Computed values

DFT-r2SCAN predicts that Hf2ZrN2 (space group R-3m) has a reflectance (450 nm) of 48 %, a reflectance (550 nm) of 52 %, a reflectance (633 nm) of 59 % and a reflectance (650 nm) of 59 %.

r2SCAN+rVV10 predicts that C22H32F12N8P2Pd (space group P-1) has an electrons per atom (filled shells, C 2p) of 2.9, a band centre from the valence band top (filled shells, C 2p) of -5.00 eV, an electrons per atom (filled shells, P 3p) of 0.8, a band centre from the valence band top (filled shells, P 3p) of -7.98 eV, an electrons per atom (filled shells, F 2p) of 5.6 and a band centre from the valence band top (filled shells, F 2p) of -4.87 eV.